crystalline borazine (BNH2), under 1 GPa pressure; rVV10; electron effective mass: 1.44 m_e